{"compound": "amorphous Ga-Zn-O with Ga:Zn = 1:1", "system": "Zn atom (bonded to 4 O; 3.62 Å from the defect) at an O vacancy holding one H (charge -1; as H on metal; the missing O was bonded to 1 Ga and 2 Zn; nearest metals Zn at 1.5 Å, Zn at 2.1 Å, Ga at 2.7 Å, Ga at 2.9 Å and Ga at 3.4 Å)", "method": "LAK on r2SCAN geometries", "remark": "such values missed their lab check; a learned potential made the glass; metals trap two of the electrons", "⁶⁷Zn NQCC (C_Q) [MHz]": -19.1}
{"compound": "amorphous Ga-Zn-O with Ga:Zn = 1:5", "system": "Zn atom (bonded to 4 O at 1.96 to 2.09 Å), melt-quench model no. 7, without defects", "method": "HSE06 on r2SCAN geometries", "remark": "such values missed their lab check; a learned potential made the glass", "⁶⁷Zn NQCC (C_Q) [MHz]": 18.7}
{"compound": "amorphous Ga-Zn oxide (Ga:Zn = 1:2)", "system": "Zn atom (bonded to 4 O at 1.93 to 2.10 Å), defect-free, quenched sample 3", "method": "r2SCAN meta-GGA", "remark": "such values missed their lab check; a learned potential made the glass", "⁶⁷Zn NQCC (C_Q) [MHz]": 20.6, "ηQ": 0.47}
{"compound": "amorphous In-Zn-O with In:Zn = 1:5", "system": "Zn atom (bonded to 5 O; to 4 O without the defect; 2.57 Å from the defect) at interstitial H (charge +1; as a hydroxyl; nearest metals Zn at 2.2 Å, Zn at 2.4 Å, Zn at 2.6 Å, Zn at 2.7 Å and In at 2.8 Å)", "method": "LAK on r2SCAN geometries", "remark": "such values missed their lab check; a learned potential made the glass", "⁶⁷Zn NQCC (C_Q) [MHz]": -16.4}
{"compound": "amorphous phase of In-Ga-Zn-O with 1:2:1 cation stoichiometry", "system": "Zn atom (bonded to 4 O; 3.72 Å from the defect) at interstitial H (charge +1; as a hydroxyl; nearest metals In at 2.6 Å, Zn at 2.7 Å, In at 2.8 Å, Zn at 2.9 Å and In at 3.0 Å)", "method": "r2SCAN meta-GGA", "remark": "such values missed their lab check; a learned potential made the glass", "⁶⁷Zn NQCC (C_Q) [MHz]": 20.8, "ηQ": 0.73}
{"compound": "amorphous Ga-Zn-O with Ga:Zn = 2:1", "system": "Zn atom (bonded to 4 O; to 5 O without the defect; 2.41 Å from the defect) at an O vacancy (charge +2; the missing O was bonded to 2 Ga and 2 Zn; nearest metals Ga at 2.1 Å, Ga at 2.3 Å, Zn at 2.4 Å, Zn at 2.7 Å and Ga at 3.6 Å)", "method": "r2SCAN meta-GGA", "remark": "such values missed their lab check; a learned potential made the glass", "⁶⁷Zn NQCC (C_Q) [MHz]": -23.3, "ηQ": 0.31}
{"compound": "amorphous In-Zn oxide (In:Zn = 1:3)", "system": "Zn atom (bonded to 4 O; 3.56 Å from the defect) at an O vacancy holding two H (charge +2; as one H on metal and a hydroxyl; the missing O was bonded to 1 In and 3 Zn; nearest metals In at 1.9 Å, Zn at 2.2 Å, Zn at 2.2 Å, Zn at 2.3 Å and In at 3.3 Å)", "method": "HSE06 on r2SCAN geometries", "remark": "such values missed their lab check; a learned potential made the glass", "⁶⁷Zn NQCC (C_Q) [MHz]": 12.9}
{"compound": "amorphous In-Ga-Zn oxide (In:Ga:Zn = 1:3:2)", "system": "Zn atom (bonded to 5 O; 3.77 Å from the defect) at an O vacancy (charge +2; the missing O was bonded to 2 In, 1 Ga and 1 Zn; nearest metals Zn at 2.2 Å, In at 2.3 Å, In at 2.3 Å, Ga at 2.9 Å and Ga at 3.2 Å)", "method": "HSE06 on r2SCAN geometries", "remark": "such values missed their lab check; a learned potential made the glass", "⁶⁷Zn NQCC (C_Q) [MHz]": 25.2}
{"compound": "amorphous In-Ga-Zn oxide (In:Ga:Zn = 1:3:6)", "system": "Zn atom (bonded to 4 O; 2.13 Å from the defect) at an O vacancy (charge +2; the missing O was bonded to 1 Ga and 3 Zn; nearest metals Zn at 2.0 Å, Zn at 2.1 Å, Zn at 2.1 Å, Ga at 2.5 Å and Zn at 3.2 Å)", "method": "LAK on r2SCAN geometries", "remark": "such values missed their lab check; a learned potential made the glass", "⁶⁷Zn NQCC (C_Q) [MHz]": -12.8}
{"compound": "amorphous In-Zn-O with In:Zn = 1:2", "system": "Zn atom (bonded to 3 O and 1 H; to 4 O without the defect; 1.77 Å from the defect) at an O vacancy with one H 2.9 Å away (charge -1; as H on metal; the missing O was bonded to 4 Zn; the metals nearest to the vacant site are Zn at 1.5 Å, Zn at 1.6 Å, Zn at 1.8 Å, Zn at 2.3 Å and Zn at 3.2 Å)", "method": "LAK on r2SCAN geometries", "remark": "such values missed their lab check; a learned potential made the glass; it may ionize in a larger cell; metals trap two of the electrons, and in HSE06 such forms are almost never as stable as charge +1", "⁶⁷Zn NQCC (C_Q) [MHz]": 12.3}
{"compound": "amorphous phase of In-Ga-Zn-O with 2:1:3 cation stoichiometry", "system": "Zn atom (bonded to 4 O at 1.89 to 2.09 Å), melt-quench model no. 7, without defects", "method": "r2SCAN meta-GGA", "remark": "such values missed their lab check; a learned potential made the glass; the sign means little, as η is near 1", "⁶⁷Zn NQCC (C_Q) [MHz]": 21.7, "ηQ": 0.90}
{"compound": "amorphous In-Ga-Zn oxide (In:Ga:Zn = 5:1:6)", "system": "Zn atom (bonded to 4 O; 3.67 Å from the defect) at an O vacancy holding one H (charge +1; as H on metal; the missing O was bonded to 2 In and 1 Ga; nearest metals Ga at 1.8 Å, In at 2.5 Å, In at 2.5 Å, Zn at 3.2 Å and In at 3.6 Å)", "method": "LAK on r2SCAN geometries", "remark": "such values missed their lab check; a learned potential made the glass", "⁶⁷Zn NQCC (C_Q) [MHz]": 19.6}